Mg-La-Co compound MgLa2Co2 in C2/m, no. 12 | HSE06 (remark: doubtful: it includes the strain energy of another functional's geometry) | heat of formation 0.2 eV per atom
Ru-Rh-Al compound Ru5Rh2Al7 in P2/m, no. 10 | HSE06 | electronic density of states near the Fermi level (within about 0.4 eV) 0.396 states/eV per atom